At the RPBE//rev-vdW-DF2 level, CHCHNH* dissociation to CHCHN* and H* on NiSi(010) with mixed Ni/Si termination (indexed with b < a < c) (remark: not checked against measurements) shows a reaction energy relative to isolated adsorbed species, without coadsorbate interactions of 0.35 eV.